DFT results

DFT-r2SCAN gives cleavage on the (100) plane of TiSi2 in Cmcm (C49 structure, axes a < c < b) (remark: this method missed its lab check; r2SCAN probably overstates the clean faces' magnetism; leaves out plastic flow and lattice trapping) a mode I critical stress intensity factor from the Griffith criterion, minimized over crack-front directions of 1.05 MPa m^0.5 and a maximum Griffith mode-I fracture toughness over crack-front directions of 1.10 MPa m^0.5.